Simulation summary

RPBE//rev-vdW-DF2 run on SiH₃Cl* → SiH₂Cl* + H* on CoSi(100) (Co/Si-terminated) with 2.6 nm⁻² of preadsorbed acetylacetonate, 1.56 nm² cell, acac: acetylacetonate (remark: the barrier may be too high, as the path starts above the reactants' lowest state; the clean surface's cell may differ in width) finished: transition-state energy relative to that on the clean surface, both referenced to the gas phase = 1.30 eV
HSE06 on r2SCAN geometries run on amorphous indium zinc oxide with an atomic In:Zn ratio of 1:2, In atom (bonded to 5 O at 2.04 to 2.47 Å), defect-free quenched configuration #4 (remark: such values missed their lab check, which had only other elements; a learned potential made the glass) finished: ¹¹⁵In quadrupolar coupling constant C_Q = 197 MHz
optB88-vdW on rev-vdW-DF2 geometries run on bare Ni(111), ordered monolayer of the phosphonic acid C11H25O3P (R-PO(OH)2 → RPO3H* + ½ H2, R = undecyl), 4.81 molecules per nm², 1 per cell (remark: not checked against measurements; uncertain by about 0.2 μB) finished: adsorption-induced change in the spin magnetic moment of the ferromagnetic slab = 0.2 μB per molecule
harmonic transition-state theory on rev-vdW-DF2 run on the reaction Al(C2H5)2(Cp)* → Al(C2H5)(Cp)* + C2H5* on Al/Ru-terminated RuAl(110) (remark: this method missed its lab check on barriers; an adsorbate's ring lies on the surface, and has nearly left its metal) finished: log10 k_fwd (s⁻¹) at 200 °C = 11.9, log10 k_fwd (s⁻¹) at 300 °C = 12.1, log10 k_fwd (s⁻¹) at 400 °C = 12.3, log10 of the site-normalized backward rate constant in s⁻¹ at unit coverages, 300 °C = 9.1
LAK on r2SCAN geometries run on a-In–Ga–Zn–O with cation ratio In:Ga:Zn = 2:1:1, O atom (bonded to 2 In and 1 Ga; 3.73 Å from the defect) at interstitial H (charge -1; as a hydroxyl; nearest metals Ga at 2.2 Å, Zn at 2.3 Å, In at 2.4 Å, In at 3.0 Å and In at 3.0 Å) (remark: such values missed their lab check; a learned potential made the glass; it may ionize in a larger cell; metals trap two of the electrons, and in HSE06 such forms are almost never as stable as charge +1) finished: ¹⁷O quadrupole coupling C_Q (eQV_zz/h) = 3.40 MHz
ωB97M-V//r2SCAN+rVV10 run on fivefold-coordinated site on ScF₃(100), ligand transfer F* + SOCl2 → Cl* + SOFCl, which hands Cl to a top Sc atom (originally bonded to 5 F), lateral cell area of 1.62 nm² (remark: r2SCAN+rVV10 missed its lab check on barriers; a lower path may exist) finished: forward activation barrier starting from the adsorbed reactant = 1.03 eV, ΔETS (relative to the separated reactants) = -0.27 eV, energy barrier of the back reaction from the adsorbed products = 0.59 eV, overall activation energy with desorption included, taken as the largest climb from any state to a later one = 1.13 eV
HSE06 + transition-state theory with r2SCAN prefactors run on H_i in a-In-Ga-Zn-O (In:Ga:Zn = 1:2:1), model 6 (171 atoms/cell) (remark: a learned potential made the glass; the activation energy is too high, to judge by measurements) finished: trap-limited defect diffusivity at 200 °C as log10(D in cm²/s), EF at the CBM, trapping in charge state -1 = -11.5
LAK on r2SCAN geometries run on BP (F-43m) with a substitutional carbon concentration of 1.3×10²¹ cm⁻³ (3.12% of the phosphorus sublattice), periodic dopants in the neutral charge state, lattice vectors of the r2SCAN-relaxed undoped host, spin-orbit effects omitted (remark: not checked against measurements) finished: penetration of the Fermi level into the valence band of the impurity-free host with as many holes in a uniform negative background = 0.359 eV
HSE06 run on zinc-blende BP, Au_B (remark: a charge may not be stable) finished: highest stable charge state = 2 e
r2SCAN+rVV10 run on (0001) face of beta-Si₃N₄ bearing 6.0 fluorine atoms and 6.0 NH groups per square nanometer, etch step (*N)SiF3 + H(g) → *N• + SiHF3(g) (H• breaking the last Si-N back bond, from the Si side; once the site has reacted with 2 HF), periodic slab with a lateral area of 1.50 nm² finished: Si-H distance at the transition state (a bond that the reaction forms) = 1.55 Å, scissile Si–N bond length in the transition structure = 1.93 Å
r2SCAN on r2SCAN+rVV10 geometries run on clean Mo(110), C atom (in C2H6Al; bonded to 3 H and Al) of the adsorbed product of the step AlHMe2 → AlMe2* + H*, adsorbate coverage of 0.89 per nm² (remark: the product may have lower forms) finished: C Bader charge (ground state) = -0.69 e, net Bader charge of the core-ionized carbon atom, core-hole charge included = -1.35 e, Bader electrons gained by the adsorbate upon core-hole creation (overestimates the charge transfer) = 0.65
rev-vdW-DF2 run on amorphous SiO₂ with a surface OH density of 4.1 nm⁻², band of the bend of OH bonded to Hf and Si (the higher in wavenumber of 2 such; one mode per cell) at the reacting site before the step (O)2HfCl2* + H2O → (O)2HfCl(OH)* + HCl (earlier: HfCl4 binds at O-H and loses Cl as HCl, then the grafted group loses Cl as HCl to another O-H), lateral cell size 1.5 nm² (remark: such values missed their lab check in r2SCAN+rVV10; one small patch, and a learned potential made the glass) finished: ω_harm = 998 1/cm
RPBE on r2SCAN geometries run on W-site Nb in amorphous W₅₀Si₂₀N₃₀, site-averaged (remark: not checked against measurements; a learned potential made the glass; some hops don't start from their lowest state; sites were chosen for an easy hop of the host's atom) finished: solute–vacancy binding energy for an adjacent W vacancy (positive = attraction) = 0.20 eV, jump barrier into an adjacent tungsten vacancy = 0.93 eV, activation energy offset from tungsten self-diffusion by vacancy hopping (migration energy difference minus vacancy binding energy) = -0.48 eV
HSE06 run on h-BN, Mg_B–Mg_B pair, at the measured lattice, charge -1, spin 1/2, about C1 symmetry, nucleus: Mg with 4 N at 1.92 to 2.27 Å, part of the defect, 1.92 Å from the atom with the most spin (remark: this charge is never the stable one; the sign means little, as η is near 1) finished: ²⁵Mg quadrupolar coupling constant CQ = 11.1 MHz, electric field gradient asymmetry parameter = 0.96
ωB97X-D3(BJ) run on the gas-phase addition MoO2Cl2 + SiCl(CH3)3 → MoO(Si(CH3)3(O))Cl3 finished: reaction entropy change ΔS at 298 K and a pressure of 1 bar = -173.1 J/(mol K), zero-point energy correction to the reaction enthalpy = 4.2 kJ/mol
r²SCAN run on ordered Ga₀.₈₇₅Al₀.₁₂₅As (space group #216), Ag_Al, chemically ordered alloy (remark: the spin is unsure) finished: unpaired electron count at charge -1 = 1, unpaired electron count at charge -2 = 0.0